Simulation summary

Ta2Ti4C4As3 [P-6m2, no. 187] by r2SCAN => mass per unit volume 7.43 g/cc, energy above the convex hull of competing phases 57 meV/atom, cohesive energy per atom 6.50 eV per atom, total DOS at the Fermi energy 0.33 per eV per atom
cupric nitrate [I4_1/a, no. 88] by r2SCAN+U+rVV10 => mass per unit volume 2.37 g/cc, energy above the convex hull of competing phases 41 meV/atom